With optB88-vdW//rev-vdW-DF2, we obtain for the loss of one H atom from adsorbed CH$_2$NC to the Rh(111) surface, leaving CHNC* and H* (remark: not checked against measurements) a surface reaction energy ΔE, each adsorbate in its own cell of 0.31 eV.

Calculations on the reaction BuSH → SBu* + H* (by S-H scission; BuSH = butanethiol) on hydroxylated hexagonal La2O3(0001), with 10.0 OH per nm² (1.20 nm² cell) with r2SCAN+rVV10 (remark: not checked against measurements; the slab has a lower form; the surface has many forms, and lower ones may exist) yield an energy change of reaction from isolated reactants to adsorbed products of -1.28 eV.

Calculations on the reaction cod* + O* → cyclo[CCH2CH2CHCHCH2CH2CH]* + OH* on Ru(0001) (cod: 1,5-cyclooctadiene) with RPBE//rev-vdW-DF2 yield a transition-state energy relative to the separately adsorbed reactants of 1.28 eV.

Calculations on Zr on Si's site in beta-Si3N4 (space group P63/m) (charge -1, spin 1/2, about Cs symmetry, nucleus: Zr with 5 N at 2.02 to 2.70 Å, part of the defect and with the most spin) with DD-PBE0 on HSE06 geometries (remark: hardly checked against measurements for such a metal; the orbital term is left out, and may be large; the isotropic part lacks core polarization) yield a b(⁹¹Zr) (axial hf coupling, A∥ = a + 2b) of -18.5 MHz.

Calculations on an isolated Ge⁰–Se⁰ atom pair (lowest-energy electronic solution found, classical scattering integral over the repulsive part of the pair potential, energy as E$_{CM}$) with scalar-relativistic r2SCAN (remark: not checked against measurements) yield a momentum-transfer cross section at 100 eV of 3.89 Å², a momentum-transfer cross section at 300 eV of 2.43 Å², a momentum-transfer cross section at 1000 eV of 1.37 Å² and a momentum-transfer cross section at 3000 eV of 0.709 Å².

With transition-state theory with Eckart tunneling on ωB97M-V//ωB97X-D3(BJ), we obtain for the gas-phase ligand-exchange reaction Si(CH$_3$)$_4$ + Si$_2$H$_6$ → SiH(CH$_3$)$_3$ + CH$_3$SiH$_2$SiH$_3$ (remark: not checked against measurements) a log10(k$_∞$/cm³ molecule⁻¹ s⁻¹) at 100 °C of -55.7, a log10(k$_∞$/cm³ molecule⁻¹ s⁻¹) at 200 °C of -46.9, a log10(k$_∞$/cm³ molecule⁻¹ s⁻¹) at 300 °C of -41.2 and a log10(k$_∞$/cm³ molecule⁻¹ s⁻¹) at 400 °C of -37.2.

Calculations on the gas-phase reaction SiF3CH3 → SiF2CH2 + HF with ωB97M-V//PBE0-D3(BJ) (remark: not checked against measurements) yield a reaction enthalpy at 298 K of 429.8 kJ mol⁻¹.

With rev-vdW-DF2//r2SCAN+rVV10, we obtain for the reaction Si-H* + BCl3 → Si-BCl2* + HCl (ligand exchange on a hydrogen-ended surface) on H/Si$_{0.5}$Ge$_{0.5}$(100)-(2×1) with 1 H on every dimer atom (1.22 nm² simulation cell) (remark: not checked against measurements; one random arrangement of the alloy) a precursor-state adsorption energy before reaction (negative = bound) of -0.27 eV, an E$_{rxn}$ (separated products vs. separated reactants) of 0.51 eV, a reaction energy to the adsorbed product state, referenced to the separated reactants, before desorption of 0.35 eV and an energy needed to release the adsorbed product into the gas phase of 0.16 eV.

With ωB97M-V/SMD//B3LYP-D4, we obtain for the third intermediate in the aqueous cleavage of the Si-O bond of SiF3-OSi(OH)3 (a cluster model of SiO2) by water (helped by NH3) (3 further explicit waters, etchant at 1 mol/L, associative path; at this point: adduct) a Wiberg bond index of the Si–O bond to the leaving group of 0.57, an intrinsic atomic orbital (IAO) charge on the Si center of 1.95 e and a leaving-oxygen IAO charge of -1.04 e.

With r2SCAN, we obtain for an O atom (bonded to 1 In and 3 Zn; 2.71 Å from the defect) at an O vacancy holding one H (charge +1; as H on metal; the missing O was bonded to 1 Ga and 3 Zn; nearest metals Zn at 1.7 Å, Zn at 1.9 Å, Zn at 2.2 Å, Ga at 2.9 Å and Zn at 2.9 Å) in amorphous In-Ga-Zn oxide (In:Ga:Zn = 1:3:6) (remark: such values missed their lab check; a learned potential made the glass) a ¹⁷O C_Q of 1.56 MHz and an asymmetry parameter η of the electric field gradient tensor of 0.56.

With PBE0-D3(BJ)//ωB97X-D3(BJ), we obtain for the formation of the SiH$_3$⁺/As(SiH$_3$)$_2$⁻ ion pair in electron collisions with free As(SiH$_3$)$_3$ molecules (remark: not checked against measurements) a thermodynamic threshold energy at 0 K of 8.93 eV.

Calculations on Mo(CO)6 adsorbed on a full inhibitor layer of (dimethylamino)trimethylsilane (bound by SiMe3(NMe2) + H* → SiC3H9* + C2H7N; 2.8 per nm²) on amorphous SiO$_2$ with 4.1 OH/nm² (1.45 nm² periodic slab model) with r2SCAN+rVV10 (remark: one patch of a glass that a learned potential made; the slab has a lower form) yield a shortest oxygen–hydrogen distance, from the molecule to an inhibitor of 2.59 Å, a Δz of the precursor's Mo from the undisturbed layer's top heavy atom, positive above it of 1.8 Å and a Bader net charge of the adsorbate of -0.03 e.

Calculations on the reaction Co(acac)* + O* → Co(CH3C(O)CHC(CH2)O)* + OH* on Co(0001) (acac: acetylacetonate) with rev-vdW-DF2 (remark: this method puts whole depositions too far uphill) yield a surface reaction energy ΔE, each adsorbate in its own cell of -0.09 eV.

Calculations on Ni adatom on free-standing monolayer 2H-MoSe$_2$ with HSE06 (remark: such sites, shapes and spins missed their lab check) yield a total magnetic moment (spin only) in charge state +1 of 1 Bohr magnetons, a d$_{min}$(Ni–Se) in charge state +1 of 2.34 Å, a height of nickel above the surface atomic plane of the 2D layer (charge state +1) of 1.26 Å, a Bader charge of the Ni atom in charge state +1 of 0.52 e, a total magnetic moment (spin only) in charge state 0 of 0.0 Bohr magnetons and a d$_{min}$(Ni–Se) in charge state 0 of 2.22 Å.

With HSE06 on r2SCAN geometries, we obtain for an O atom (bonded to 1 In, 1 Ga and 2 Zn; 2.91 Å from the defect) at an O vacancy holding one H (charge +1; as H on metal; the missing O was bonded to 3 In and 1 Ga; nearest metals Ga at 1.7 Å, In at 2.3 Å, In at 2.6 Å, In at 2.7 Å and In at 3.3 Å) in In-Ga-Zn oxide (amorphous, 3:1:1 metal atomic ratio) (remark: such values missed their lab check; a learned potential made the glass; the sign means little, as η is near 1) a ¹⁷O C_Q of -2.06 MHz.

Calculations on the reaction Sn* + 4 F* + Hhfac(g) → Sn vacancy + SnF3(hfac)(g) + HF(g) at a top Sn atom (originally bonded to 6 F) on SnF$_4$(001) surface (in-plane supercell area: 1.65 nm2) with RPBE//r2SCAN+rVV10 (remark: r2SCAN+rVV10 missed its lab check on which materials etch) yield a net reaction energy per atom removed of 1.60 eV.